| crystal | case | functional | remark | min E_seg vs. substitutional solute in bulk Al (E_seg < 0: segregation favored) [eV] |
|---|---|---|---|---|
| Ti at the Σ13 (510)[001] symmetric tilt grain boundary in fcc Al | one solute atom per 1.22 nm² | DFT (r2SCAN) | this method missed its lab check; may depend on the cell's size | -0.16 |